{"formula": "SrAu2Bi3", "sg": "C2/m", "xc": "r2SCAN+rVV10", "product of resistivity and electron mean free path along the least favourable axis [×10⁻¹⁶ Ω m²]": 28.3}
{"formula": "Mg2KRb2H7", "sg": "I4/mmm", "xc": "r2SCAN + spin-orbit coupling", "valence-band spin-splitting energy [meV]": 0.00, "coefficient α of the SOC-induced valence-band spin splitting [eV Å]": 0.00, "SOC-induced conduction-band spin splitting [meV]": 0.00, "coefficient α of the linear-in-k spin splitting in the conduction band [eV Å]": 0.00}
{"formula": "OsTiSrO6", "sg": "C2", "xc": "r²SCAN", "volume per atom [Å^3/atom]": 14}
{"formula": "AuK6I5", "sg": "C2/m", "xc": "r2SCAN+rVV10", "volume per atom [Å^3/atom]": 42}